Task: estimate the DD-PBE0 on HSE06 geometries result for a gallium monovacancy complexed with gallium-site germanium in wurtzite gallium mononitride (charge 0, spin 1, about C1 symmetry, nucleus: Ga with 4 N at 1.92 to 1.95 Å, 1.92 Å from the atom with the most spin, the lower in isotropic coupling's size of 2 such) (remark: the isotropic part lacks core polarization).
Answer: ⁶⁹Ga isotropic hyperfine coupling -48.9 MHz and b(⁶⁹Ga) (axial hf term, A∥ = a + 2b) 0.44 MHz